| Crystal | Symmetry | Theory | Density of states N(E) averaged over approximately E_F ± 0.2 eV [states/eV per atom] |
|---|---|---|---|
| YRh2InGe | P4/nmm | DFT-PBEsol | 0.558 |